First-principles data

When Pt₂Ga₅ [C2/c] is calculated with DFT (r2SCAN), the CIE L* is 83, the redness (a*) is 0.00, the b* is -1 and the C* (CIELAB color) is 1.
When BaMg₆Bi₄ [I4/mmm] is calculated with r2SCAN+rVV10, the Vzz(Ba) is 0.54 ×10²¹ V/m², the EFG asymmetry parameter η at the Ba site is 0.00, the Ba quadrupolar coupling magnitude is 3.05 MHz and the highest ν_NQR(Ba) is 1.53 MHz.
We ran hybrid DFT (HSE06) on Hf(SeO₄)₂ [P3̄m1] and found that its computed band-gap energy is 5.90 eV.
We ran DFT (r2SCAN) on Sc3AsSe2 [Immm] and found that its free-carrier plasma frequency is 4.57 eV, its root-mean-square Fermi velocity is 5.75 ×10⁵ m/s, its ρλ is 14.4 ×10⁻¹⁶ Ω m², its lowest free-carrier plasma energy is 3.87 eV, its largest intraband plasma frequency is 5.20 eV and its figure of merit ρλ along the optimal transport axis is 11.8 ×10⁻¹⁶ Ω m².
We ran r2SCAN+rVV10 on CsAgCmSe₃ [Cmcm] and found that its magnitude of the Cm spin magnetic moment with spin-orbit coupling is 6.46 μ_B, its Se-projected spin moment magnitude from a calculation with spin-orbit coupling is 0.16 μ_B and its total spin moment M_spin with spin–orbit coupling (SOC) is 5.91 μB per formula unit.
When Ba₂MgPoO₆ [Fm3̄m] is calculated with hybrid DFT (HSE06), the computed lowest direct bandgap is 2.02 eV, the computed E_gap with SO coupling is 2.06 eV and the computed lowest direct energy gap with spin–orbit effects is 2.06 eV.
When ZnIn₂TeS₃ [P1] is calculated with r2SCAN+rVV10, the average Bader charge of Zn is 0.86 e, the average Bader charge of In is 1.19 e, the average Bader charge of Te is -0.48 e and the average Bader charge of S is -0.92 e.
When Ta₄WSe₁₀ [Cm] is calculated with r2SCAN+rVV10, the electronic density of states at the Fermi level N(EF) is 0.20 per eV per atom.
We ran DFT (r2SCAN) on SrZr(PO4)2 [P-3m1] and found that its energy offset between the first and second valence bands is 0.00 eV.
When PtAg₄ [C2/m] is calculated with DFT (r2SCAN), the computed band-gap energy is 0.00 eV.
When Sc5CSe5 [C2/m] is calculated with DFT (r2SCAN), the dNN(Sc–C) is 2.33 Å and the dNN(Sc–Se) is 2.62 Å.
We ran r2SCAN+rVV10 on C9H13Cl2N3O [P-1] and found that its average volume per atom is 9.5 A^3/atom.